DFT results

According to hybrid DFT (HSE06), monoclinic C₈H₁₆CuIN₄S₂ (space group C2/c) has a theoretical band gap of 4.38 eV.

At the DFT (r2SCAN) level, tetragonal PtRhSc₂ (space group P4/mmm) shows a theoretical band gap of 0.00 eV.

According to hybrid DFT (HSE06), monoclinic Os₄Sr₁₁O₂₄ (space group C2/c) has a theoretical band gap of 1.30 eV.

According to r²SCAN+rVV10, NdSe2 (space group P21/c) (remark: 4f levels left out) has a theoretical band gap of 0.15 eV.

At the hybrid DFT (HSE06) level, C6H3N3O2S (space group P21/c) shows a theoretical band gap of 3.03 eV.

According to hybrid DFT (HSE06), monoclinic RhNaF₄ (space group P2₁/c) has a theoretical band gap of 3.17 eV.

At the r²SCAN+rVV10 level, triclinic C₇H₁₂AgBrN₂O₇S (space group P1̄) shows a theoretical band gap of 2.57 eV.

According to DFT (r2SCAN), orthorhombic Ti₂HfGe (space group Cmcm) has a theoretical band gap of 0.00 eV.

According to hybrid DFT (HSE06), monoclinic CoIF₂ (space group C2/m) has a theoretical band gap of 0.00 eV.

According to GW (G0W0 from r²SCAN), orthorhombic FeMgF₄ (space group Cmmm) has a theoretical band gap of 5.81 eV.

According to hybrid DFT (HSE06), tetragonal Au₂CaF₈ (space group P4/mcc) has a theoretical band gap of 4.30 eV.

In experiments on Cd0.75Hg0.25Te (alloy, F-43m), the optical gap is 1.15 eV (film, electrodeposited as x = 0.72, annealed at 300 C with Hg loss, optical absorption). According to GW (G0W0 from r²SCAN), tetragonal Cd₃HgTe₄ (space group P4̄m2) has a theoretical band gap of 1.22 eV.

According to hybrid DFT (HSE06), orthorhombic CaBa₂Te₃ (space group Fddd) has a theoretical band gap of 2.21 eV.

According to r²SCAN+rVV10, orthorhombic La₇C₂Bi₃ (space group Cmmm) has a theoretical band gap of 0.00 eV.

At the hybrid DFT (HSE06) level, C21H16O (space group P-1) shows a theoretical band gap of 3.43 eV.

At the DFT (r2SCAN) level, tetragonal AlZn₂Ag₉ (space group P4/mmm) shows a theoretical band gap of 0.00 eV.